Calculations on the Si–Ge complex (Si_i–Ge_Si) in Si (charge +1, spin 1/2, about Cs symmetry, nucleus: Si with 4 Si at 2.35 to 2.37 Å, 4.48 Å from the atom with the most spin, mean of 2 alike) with PBEsol on HSE06 geometries (remark: this charge is never the stable one) yield a Voronoi spin population of the atom of 0.021 electrons.